First-principles data

Formula	Space group	Theory	Interband ε2 (3 eV)	Interband ε2 (5 eV)
intermetallic LuNi₂Be₃	P6/mmm	r²SCAN	11	6.0